a-Al2O3 with an OH site density of 7.2 sites/nm², reaction Mo(CO)6 → Mo(CO)5* + CO at a full inhibitor layer of (dimethylamino)trimethylsilane (bound by SiMe3(NMe2) + H* → SiC3H9* + C2H7N; 2.7 per nm²), less one molecule per cell,, lateral cell area: 1.11 nm² by HSE06-D3(BJ)//r²SCAN+rVV10 (remark: not checked against measurements; one patch of a glass that a learned potential made; the slab has a lower form) → ΔE‡ relative to the separated reactants 0.54 eV, activation barrier from the adsorbed state 1.29 eV, energy change of reaction from isolated reactants to adsorbed products -0.31 eV, energy of the separated products relative to the separated reactants 0.02 eV